{"formula": "rhombohedral ordered In1.5Ga0.5O3", "sg": "R-3, no. 148", "case": "ordered, space group R-3, 12% unlike pairs", "xc": "PBE+D3(BJ)", "remark": "doubtful: it includes the strain energy of another functional's geometry", "energy relative to the R3 order [meV/atom]": 8.754}
{"formula": "rhombohedral ordered Al1.5Ga0.5O3", "sg": "R32, no. 155", "xc": "PBE+D3(BJ)", "remark": "doubtful: it includes the strain energy of another functional's geometry", "energy relative to the R3 order [meV/atom]": 9.084}
{"formula": "rhombohedral Sc2InGaO6", "sg": "R32, no. 155", "case": "ordered, space group R32, 0% unlike pairs", "xc": "DFT-PBE", "energy relative to the R3 order [meV/atom]": 0.534}
{"formula": "rhombohedral In3ScO6", "sg": "R-3, no. 148", "case": "ordered, space group R-3, 12% unlike pairs", "xc": "DFT-PBEsol", "energy relative to the R3 order [meV/atom]": -7.655}